DFT results

A neutral Ga-on-In antisite in In2Ga3As3Sb2 (Cm) (30-atom cell, from the pure elements) was studied in HSE06 hybrid DFT (remark: doubtful: it includes the strain energy of another functional's geometry), where its ΔE_f equals -0.16 eV. Experiment gives NiWO4 (P2/c) a band gap of 2.97 eV (wolframite). monoclinic nickel tungsten oxide (NiWO4) (#13) was studied in PBEsol+DMFT (remark: not the ground state), where its theoretical band gap equals 2.92 eV. A neutral P antisite on the Ga site in triclinic GaPOS3 (#1) (36-atom cell) was studied in HSE06 hybrid DFT, where its average displacement of first-nearest-neighbor atoms away from the defect site equals -0.168 Å and its largest displacement of a host atom equals 0.647 Å. MgRh6SiAs3 (P-6m2) was studied in r2SCAN meta-GGA, where its ΔE_f equals -0.68 eV/atom.